Simulation summary

hexagonal La2O3 in #164, oxygen vacancy adjacent to substitutional hafnium on the lanthanum site, charge -3, spin 1, on the O site with 4 La at a mean 2.39 Å, about Cs symmetry, nucleus: La with 7 O at 2.39 to 2.82 Å, 6.58 Å from the atom with the most spin
functional: HSE06 hybrid DFT
remark: hardly checked against measurements for such a metal; the ground state is unsure; the orbital term is left out, and may be large; the isotropic part lacks core polarization
isotropic HFCC for lanthanum-139: 6.59 MHz
anisotropic HF constant b of ¹³⁹La (defined by A∥ = a + 2b): -0.27 MHz